PBEsol on r2SCAN geometries gives dissolved Bi in ZrN [Fm-3m] (rich limits set by the pure elements or spontaneous vacancies, ignoring other compounds) (remark: the same calculation in r2SCAN missed its lab check) an equilibrium activation energy Q for diffusion via Zr vacancies in the Zr-rich limit, measured from its lowest-energy site of 7.05 eV, an equilibrium activation energy for diffusion by the N vacancy mechanism, relative to its most stable site (Zr-rich limit) of 3.90 eV, an equilibrium activation energy for diffusion by the Zr vacancy mechanism, relative to its most stable site (N-rich limit) of 4.08 eV and an equilibrium activation energy Q for diffusion via N vacancies in the N-rich limit, measured from its lowest-energy site of 12.82 eV.